First-principles data

vdW-DF2 predicts that O substituting for N in monoclinic Ti2CN [C2/m] (with 25% oxygen) has an electronic density of states near the Fermi level (within about 0.4 eV) of 0.370 states/eV per atom.

DFT-PBE gives trigonal Zr4Al2CS [P-3m1] an electronic density of states near the Fermi level (within about 0.4 eV) of 0.477 states/eV per atom.

DFT-PBE predicts that CuAl2-type Ta2Ni has an electronic density of states near the Fermi level (within about 0.4 eV) of 0.933 states/eV per atom.

DFT-r2SCAN gives Si substituting for N in hexagonal actinium nitride (AcN) [P6_3mc] (with 5.56% silicon) (remark: doubtful: a missing or small moment may come from starting with too little spin, or none) an electronic density of states near the Fermi level (within about 0.4 eV) of 0.310 states/eV per atom.

DFT-PBE gives In substituting for Si (8-fold site) in tetragonal zirconium copper silicide ZrCuSi2 [P4/nmm] (1/16 substitution) an electronic density of states near the Fermi level (within about 0.4 eV) of 0.369 states/eV per atom.

PBE+D4 predicts that Zn substituting for Li in rhombohedral LiAlPI [R3m] (with 14.3% zinc) has an electronic density of states near the Fermi level (within about 0.4 eV) of 0.209 states/eV per atom.

DFT-r2SCAN gives S substituting for N (next to 2 Hf, 1 Ti and 3 Zr) in monoclinic ordered Hf0.25Zr0.5Ti0.25N [P2/m] (with 6.25% sulfur) an electronic density of states near the Fermi level (within about 0.4 eV) of 0.368 states/eV per atom.

DFT-r2SCAN gives the (11-20) surface plane of hexagonal manganese antimonide (MnSb) [P6_3/mmc] (8.0-Å-thick slab) an electronic density of states near the Fermi level (within about 0.4 eV) of 0.436 states/eV per atom, a spin polarization ratio near the Fermi energy of 17.92 % and a largest local magnetic moment (spin contribution) of 4.044 μB.

DFT-PBE predicts that W3Ge2Si4 [I4/mmm] has an electronic density of states near the Fermi level (within about 0.4 eV) of 0.193 states/eV per atom.

DFT-PBE gives a neutral missing Pd atom in cubic MnFePd6 intermetallic [Fm-3m] (32-atom host supercell) an electronic density of states near the Fermi level (within about 0.4 eV) of 0.852 states/eV per atom, a spin polarization ratio near the Fermi energy of -28.12 %, a total magnetization of the cell of 35.93 μB and a largest local magnetic moment (spin contribution) of 3.958 μB.

DFT-PBEsol gives trigonal nickel platinum silicide NiPtSi [P31m] an electronic density of states near the Fermi level (within about 0.4 eV) of 0.288 states/eV per atom.

DFT-PBE gives B2 cobalt aluminide [Pm-3m] an electronic density of states near the Fermi level (within about 0.4 eV) of 0.421 states/eV per atom.